Computed values

A C atom (in C9H24HfN3; bonded to 3 H and N; one of 3 alike) of the adsorbed product of the step O-H* + Hf(NEtMe)4 → O-Hf(NEtMe)3* + HNEtMe on (101)-oriented α-cristobalite SiO2 with a single-silanol surface concentration of 4.9 × 10¹⁴ cm⁻² (coverage = 0.61/nm2) was studied in r2SCAN on r2SCAN+rVV10 geometries (remark: the product may have lower forms), where its ground-state partial charge on C from Bader analysis equals 0.36 e, its Q_Bader of C (final state, incl. core-hole charge) equals -0.79 e, its screening electrons gained by the adsorbate with the core hole (Bader count, which overstates charge transfer) equals 0.09 and its highest minus lowest initial-state C 1s core-level shift (CLS) among like atoms equals 0.34 eV.

An interstitial C atom in Ru in P63/mmc, no. 194 (supercell with 96 lattice sites) was studied in r²SCAN, where its Bader charge on C equals -0.84 e, its d_min(C-Ru) equals 2.00 Å, its coordination number of C equals 6, its defect relaxation volume equals 8.0 Å3, its algebraically smallest principal value of the double-force tensor equals 16.3 eV and its intermediate principal component of the force-dipole tensor equals 16.3 eV.